First-principles data

UReB4 in Pbam, orthorhombic was studied in r²SCAN, where its orbital-resolved DOS at E_F for U 6d (eV⁻¹ per U atom) equals 0.16, its orbital-resolved DOS at E_F for U 5f (eV⁻¹ per U atom) equals 1.50, its orbital-resolved DOS at E_F for Re 5d (eV⁻¹ per Re atom) equals 0.29 and its orbital-resolved DOS at E_F for B 2p (eV⁻¹ per B atom) equals 0.056.

MgV2O2F6 in P1, triclinic was studied in r²SCAN+U, where its convex hull distance ΔE_hull equals 63 meV/atom and its ρ_calc equals 3.01 g/cm^3.

Within r²SCAN+rVV10, C9H7I2Mo in P-1, triclinic is found to have an average volume of molybdenum atoms by Bader partitioning of 14.8 Å^3, an average volume of carbon atoms by Bader partitioning of 10.3 Å^3, an average volume of hydrogen atoms by Bader partitioning of 6.9 Å^3 and an average volume of iodine atoms by Bader partitioning of 44.6 Å^3.

Within r²SCAN, Ni8PtSi4B2 in I-42m is found to have a number of electrons in occupied 3d states per Ni atom of 8.9, a mean energy of the filled nickel 3d states measured from the Fermi level of -2.68 eV, a number of electrons in occupied 5d states per Pt atom of 9.0, a mean energy of the filled platinum 5d states measured from the Fermi level of -4.97 eV, a number of electrons in occupied 3p states per Si atom of 3.0 and a mean energy of the filled silicon 3p states measured from the Fermi level of -5.10 eV.

Within r²SCAN+rVV10, Cr(C3H6O)2(SCN)2 in P-1, triclinic is found to have a mean Cr spin moment together with the spin it induces in its surroundings of 4 Bohr magnetons.

Sr3Au2In4 in C2/m, monoclinic was studied in r²SCAN, where its ε′(633 nm) equals -6.1 and its imaginary dielectric function ε_2(633 nm) equals 22.

Within r²SCAN, V2CrRu in P4/mmm, tetragonal is found to have a logarithmic volume derivative of the magnetic moment of 9.65 and a bulk modulus of elasticity of 170 GPa.

FeRh2Pt5 in Fmmm, orthorhombic was studied in r²SCAN, where its mean atomic volume equals 14.7 A^3/atom.